Computed values

According to ωB97X-D3(BJ), gaseous PHMe (name: hydrido(methyl)phosphorus) has a distance from the phosphorus centre to a ligand hydrogen atom of 1.422 Å, a phosphorus–carbon distance of 1.843 Å and a C–P–H angle of 96 degrees.
According to ωB97X-D3(BJ), gaseous PH(OMe)⁻ (singlet, anion of: hydrido(methoxo)phosphorus) has a distance from the phosphorus centre to a ligand hydrogen atom of 1.442 Å, a phosphorus–oxygen distance of 1.734 Å and a H–P–O angle of 96 degrees.
According to ωB97X-D3(BJ), gaseous PH2(SiMe3) (name: (trimethylsilyl)phosphine) has a distance from the phosphorus centre to a ligand hydrogen atom of 1.420 Å, a phosphorus–silicon distance of 2.253 Å, a bond angle ∠(H–P–H) of 94 degrees and a H–P–Si angle of 95 degrees.
According to ωB97X-D3(BJ), gaseous PHCl (name: chlorohydridophosphorus) has a phosphorus–hydrogen distance of 1.421 Å, a phosphorus–chlorine distance of 2.036 Å and a Cl–P–H angle of 95 degrees.
According to PBE0-D3(BJ), gaseous PH2(OMe) has a distance from the central P to the ligand H atom of 1.433 Å, a distance from the central P to the ligand O atom of 1.635 Å, a partial charge on the central P from IAO population analysis of 0.49 e and a Q_Bader of the central P of 1.82 e.
According to ωB97X-D3(BJ), gaseous PH2Ph⁺ (doublet, cation of: phenylphosphine) has a distance from the phosphorus centre to a ligand hydrogen atom of 1.405 Å, a distance from the phosphorus centre to a ligand carbon atom of 1.734 Å, a C–P–H angle of 111 degrees and a bond angle ∠(H–P–H) of 109 degrees.
According to ωB97X-D3(BJ), gaseous PHCl2⁺ (doublet, cation of: dichlorophosphine) has a phosphorus–hydrogen distance of 1.410 Å, a distance from the phosphorus centre to a ligand chlorine atom of 1.934 Å, a bond angle ∠(Cl–P–Cl) of 114 degrees and a Cl–P–H angle of 109 degrees.
At the ωB97X-D3(BJ) level, gaseous PH2(iPr)⁺ (doublet, cation of: isopropylphosphine) shows a distance from the phosphorus centre to a ligand hydrogen atom of 1.407 Å, a distance from the phosphorus centre to a ligand carbon atom of 1.804 Å, a smallest C–P–H valence angle of 113 degrees, a largest ∠C–P–H of 114 degrees and a bond angle ∠(H–P–H) of 108 degrees.
According to ωB97X-D3(BJ), gaseous PH2(vinyl)⁺ (doublet, cation of: vinylphosphine) has a distance from the phosphorus centre to a ligand hydrogen atom of 1.401 Å, a distance from the phosphorus centre to a ligand carbon atom of 1.730 Å, a C–P–H angle of 113 degrees and a bond angle ∠(H–P–H) of 111 degrees.